First-principles data

Task: estimate the r2SCAN+rVV10 result for an S atom (in F3S, which has no bond to the surface; bonded to 3 F) of reacted SF6 (split into F3S (with no bond to the surface) and 3 × F (on Cu)) on clean Cu(100) surface (at a coverage of 0.99/nm²) (remark: other products may be lower).
Answer: smallest bonded S–F distance 1.55 Å, maximum S–F bond length 1.57 Å and Δz above the uppermost heavy atom of the adsorbate-free surface 2.8 Å